We ran DFT-r2SCAN on a neutral Ni_{Al} center (next to 4 Al, 4 Nb and 4 Ni) in NbMoNi₂Al₄ (space group No. 115) (32-atom supercell) and found that its density of states within about 0.4 eV of the Fermi level is 0.764 states/eV per atom. We ran rSCAN on Zn₂HgBiI₃ (space group No. 6) (remark: doubtful: it includes the strain energy of another functional's geometry) and found that its energy of formation is -0.43 eV/atom. When the (110) surface of Mn3Fe3Ni4 (space group P4/mmm) (5.2 Å film) is calculated with HISS, the net moment is 2.54 μB/atom. We ran DFT-PBEsol on a neutral Ti vacancy in Ti2ZnSb3 (space group P-4m2) (24-atom cell, from the pure elements) and found that its defect formation energy is 2.31 eV. We ran DFT-HSE06 on Pb₂SeTe (space group No. 129) and found that its lattice constant a is 4.496 Å, its lattice constant c is 12.70 Å, its density is 8.037 g/cm³, its mean distance to the nearest neighbour is 3.097 Å and its shortest distance between two atoms is 3.063 Å. When the (10-10) surface of Ba2Rh (space group P-3m1) (15.4 Å film) is calculated with DFT-PBEsol, the density of states within about 0.2 eV of the Fermi level is 0.746 states/eV per atom. We ran DFT-r2SCAN on a neutral V_{P} center (site 3 of 5) in In₄Ga₂P₅As (space group No. 8) (36-atom simulation cell, with respect to the elemental phases) and found that its defect formation energy is 2.56 eV. When a 2D form of W₃Mo₂S₁₀ (space group No. 8) (1 monolayer) is calculated with rVV10, the energy of formation is -0.84 eV/atom. We ran MACE-MPA-0 (machine-learned potential) on Al₄SnGeTe₂ (space group No. 82) and found that its shear modulus (Hill average) is 19.66 GPa, its Young's modulus (Hill average) is 51.94 GPa, its highest zone-centre vibration of the computed cell is 309.6 cm⁻¹, its energy of mixing from Al2GeTe and Al2SnTe in the I-42d structure is 0.188 meV/atom, its Poisson's ratio (Hill average) is 0.321 and its longitudinal speed of sound in a polycrystal is 4.331 km/s. When a Ti_{V} center (site 1 of 3) in V₃RuRh₄ (space group No. 38) (1/12 substitution) is calculated with r²SCAN+rVV10 (remark: doubtful: it includes the strain energy of another functional's geometry), the substitution energy is -1.03 eV. We ran PET-OMat-S (machine-learned potential) on ScTi5Co6 (space group Immm) and found that its lowest optical phonon at the zone centre (negative if imaginary) is 112.4 cm⁻¹. We ran r²SCAN+rVV10 on KAgC₂(110) surface (space group No. 123) (slab thickness = 14.9 Å) and found that its ionization energy is 5.29 eV.